Simulation summary

With r²SCAN, we obtain for the (001) surface of Ba2P [Fd-3m, No. 227] (16.4 Å thick) a workfunction of 2.2 eV.